| crystal | space group | system | method | remark | result |
|---|---|---|---|---|---|
| Ti3MoRh2 | P4/mmm | (110) surface, 8.8 Å film | DFT-r2SCAN | - | average nearest-neighbor distance 2.596 angstrom; slab thickness between the outermost nuclei 6.671 angstrom; smallest interatomic separation 2.491 angstrom |
| MoAl4 | Cm | - | DFT-PBEsol | - | electronic DOS in a window of about ±0.4 eV centered on the Fermi energy 0.372 states/eV per atom |
| MgZn3Ga2P2N8 | P1 | - | DFT-r2SCAN | - | bulk modulus B0 191 GPa |
| TiCu3S4 | P-43m | Se substituting for S, 1 in 16 | DFT-r2SCAN | - | length of lattice vector a 5.459 angstrom; average distance from the dopant site to its 4 nearest neighbors 2.441 angstrom; volume change per atom 0.661 % |
| Ga3NAsSb | Imm2 | - | DFT-HSE06 | - | computed energy band gap 0.0 eV |
| Y2CuAl3 | P3m1 | Ag at the Cu position (Ag(Cu)), substitution level 1/4 | DFT-PBEsol | - | electronic DOS in a window of about ±0.4 eV centered on the Fermi energy 0.536 states/eV per atom |
| Mg3Cd3SeSTe4 | Cm | - | DFT-PBEsol | - | directionally averaged hole effective mass (harmonic mean) 0.287 m_e |
| RuSnSe | - | (010) film, about 9 Å thick (on the ordered crystal's own axes), with S for the outermost Se | MS1 | - | work function Φ 4.4 eV |
| PdNi | P3m1 | (11-20) surface plane, t_film = 6.6 Å | DFT-HSE06 | doubtful: the run may have ended in a false, metastable or unconverged electronic or spin state | net spin moment 0.6 μ_B/atom |
| Sc2Ag2Al | Cmmm | - | vdW-DF3-opt1 | - | electronic DOS in a window of about ±0.2 eV centered on the Fermi energy 0.871 states/eV per atom |
| H2Cu3O2F4 | P21/c | - | AM05 | not the ground state | largest local spin magnetic moment μ_spin 0.539 μ_B |
| gamma-H4NBr | - | - | vdW-DF2 | - | elastic stiffness constant C44 7.43 GPa; isotropic Poisson ratio (VRH) 0.268 |
| Nb4AlGeC2 | P-6m2 | (11-20) surface plane, t_film = 7.9 Å | SevenNet-l3i5 (machine-learned potential) | - | surface energy σ 2.1 J/m² |
| Au5Cu4Ge | P4/mmm | - | DFT-r2SCAN | - | ΔEf 0.0 eV atom⁻¹ |
| strontium metaniobate (SrNb2O6) | P-31m | - | DFT-r2SCAN | doubtful | average electron effective mass 1.66 m_e |
| SrRhGa | P4/nmm | - | MVS | - | electronic DOS in a window of about ±0.2 eV centered on the Fermi energy 0.224 states/eV per atom |